DFT results

When interstitial O at the interface between SiO2 and Si0.75Ge0.25(110) strained to the Si lattice (depth 0.3 Å in Si0.75Ge0.25 (interface 1), 2-fold Si coordination for q = 0, 2-fold for q = -2) is calculated with r2SCAN meta-GGA (remark: one site in one model; shallow levels aren't counted), the q (E_VBM ≤ EF ≤ E_CBM, Si0.75Ge0.25) is 0.00 e.